Computed values

r²SCAN+rVV10 predicts that HgIn2Se3S (space group R-3m) has a volume of 26 Å³ per atom.